Calculated properties

HgSSeZn (R3m) | r2SCAN | net moment 0.00 μB per atom
Ba3WN4 (Pbca) | r2SCAN | net moment 0.00 μB per atom
FeCo8 (I4/mmm) | r2SCAN | net moment 1.94 μB per atom
Al2CuLiS4 (I-4) | r2SCAN | net moment 0.00 μB per atom
Y6CoBi2 (Imm2) | r2SCAN+rVV10 | net moment 0.42 μB per atom
GeNaNi2 (P6_3/mmc) | r2SCAN | net moment 0.00 μB per atom
SSe3Sr4 (R-3m) | r2SCAN | net moment 0.00 μB per atom
BiPtSe (P213) | r2SCAN | net moment 0.00 μB per atom
AgBa (Pnma) | r2SCAN+rVV10 | net moment 0.00 μB per atom
Er2Cu9Ti12O36 (P-3) | r2SCAN+U (remark: 4f moments left out) | net moment 0.00 μB per atom
Al3Ca2 (R-3m) | r2SCAN | net moment 0.00 μB per atom
As2SiTe4 (R-3m) | r2SCAN | net moment 0.00 μB per atom
Ca3Pd2Ga2 (Pbcm) | PBEsol | net moment 0.00 μB per atom
Sn2As2Te5 (Cm) | r2SCAN+rVV10 | net moment 0.00 μB per atom
F4FeRb2 (I4/mmm) | HSE06 | net moment 0.00 μB per atom
Bi4La2O9 (C2) | r2SCAN | net moment 0.00 μB per atom